Calculated properties

Within PBEsol on HSE06 bands, electrons in GaS (space group R-3m) (remark: Along at least one direction, the mobility isn't converged) is found to have an effective density of states (300 K) of 4.3 ×10¹⁹ per cm³, a modeled Seebeck coefficient at a carrier concentration of 1 × 10¹⁸ cm⁻³ and 300 K of -490 uV/K, a PF_max (model, 300 K) of 21 μW/(cm K²), an ε_inf of 5.80, a low-frequency dielectric constant ε(0) of 8.1 and a maximum phonon energy of 46 meV.